PET-MAD-S 1.6 (machine-learned potential) run on PdTi (R-3m, #166) finished: energy relative to the CsCl type structure = 103.7 meV/atom
EAM (force field) run on L10 NiFe (P4/mmm), started as P4/mmm finished: energy relative to the CsCl type structure = -57.76 meV/atom
EAM (force field) run on alpha-PtTi finished: energy relative to the CsCl type structure = -16.13 meV/atom
PET-OMat-S (machine-learned potential) run on TiCo (R-3m, #166) finished: energy relative to the CsCl type structure = 319.9 meV/atom
MACE-MPA-0 (machine-learned potential) run on ZnTi (P-6m2, #187) finished: energy relative to the CsCl type structure = 186.9 meV/atom
EAM (force field) run on CuAl (P4/nmm, #129) finished: energy relative to the CsCl type structure = 10.38 meV/atom